Computed values

* N1 V1 (Fm-3m, #225), fully relaxed (110)[1-10] shear deformation: RPBE (remark: in r2SCAN the structure is unstable, or nearly so, even before it's strained) shear force per unit deformed area at 1.4% shear strain 2.86 GPa, shear force per unit deformed area at 3.5% shear strain 7.13 GPa, shear force per unit deformed area at 7% shear strain 13.5 GPa, shear force per unit deformed area at 10.5% shear strain 18.6 GPa, shear force per unit deformed area at 14% shear strain 21.9 GPa, shear force per unit deformed area at 17.5% shear strain 23.6 GPa
* Se2 W1 (P63/mmc, #194), 2H polytype, pure shear stress on the (0001) plane in the [1-100] direction: rev-vdW-DF2 shear force per unit deformed area at 1.4% shear strain 0.19 GPa, shear force per unit deformed area at 3.5% shear strain 0.42 GPa, shear force per unit deformed area at 4.4% shear strain 0.47 GPa, shear force per unit deformed area at 5.2% shear strain 0.50 GPa, shear force per unit deformed area at 6.1% shear strain 0.49 GPa, shear force per unit deformed area at 7% shear strain 0.42 GPa
* V2AlC (P63/mmc), MAX-phase structure, in shear on (0001) along [2-1-10], other stresses relaxed: PBEsol shear force per unit deformed area at 15.8% shear strain 14.9 GPa, shear force per unit deformed area at 17.5% shear strain 12.9 GPa
* Ga2O3 (R-3c), corundum-type structure, in shear on (0001) along [-1100], other stresses relaxed: PBEsol (remark: past the first instability in r2SCAN) shear force per unit deformed area at 17.5% shear strain 11.8 GPa, shear force per unit deformed area at 21% shear strain 12.7 GPa, shear force per unit deformed area at 24.5% shear strain 12.5 GPa, shear force per unit deformed area at 28% shear strain 10.3 GPa